Simulation summary

## SrCu3Se3 (R-3)
r²SCAN results
incompressibility: 54 GPa

## LiNH3I (No. 36)
r2SCAN+rVV10 results
incompressibility: 14 GPa